First-principles data

Ra2CuO2Cl (R-3m)
functional: r²SCAN+rVV10 shifted to the HSE06 gap
lowest photon energy with direct absorption coefficient α_dir ≥ 1 μm⁻¹: 3.84 eV
calculated onset–gap separation (E_onset − E_gap): 0.30 eV
lowest photon energy with direct absorption coefficient α_dir ≥ 10 μm⁻¹: 4.68 eV
direct-transition absorption coefficient α(589 nm): 0.00 per μm
η_max of an ideal 0.5 μm thick solar cell (direct transitions only): 0.2 %

CsLiSeO4 (P31c)
functional: r²SCAN shifted to the HSE06 gap
lowest photon energy with direct absorption coefficient α_dir ≥ 1 μm⁻¹: 7.03 eV
calculated onset–gap separation (E_onset − E_gap): 0.88 eV
lowest photon energy with direct absorption coefficient α_dir ≥ 10 μm⁻¹: 7.32 eV
direct-transition absorption coefficient α(589 nm): 0.00 per μm
η_max of an ideal 0.5 μm thick solar cell (direct transitions only): 0.0 %